Computed values

r2SCAN meta-GGA predicts that a Zn atom (bonded to 4 O; 3.01 Å from the defect) at an O vacancy holding one H (charge +1; as H on metal; the missing O was bonded to 1 In and 2 Zn; nearest metals Zn at 1.8 Å, In at 2.2 Å, Zn at 2.3 Å, In at 2.8 Å and Ga at 3.1 Å) in melt-quenched amorphous InGaZnO4 (quench rate 270 K/ps) (remark: not checked against measurements; a learned potential made the glass; includes a lasting rearrangement of the glass; without the cell's charged background, about 0.2 eV higher per unit of positive charge; with the core hole its sign may differ) has a Zn 1s binding energy shift in the initial-state approximation, relative to the Zn mean in the pristine film of -0.02 eV and an initial-state Zn 1s core-level shift (CLS) from the same atom's binding energy in the pristine structure of 0.20 eV.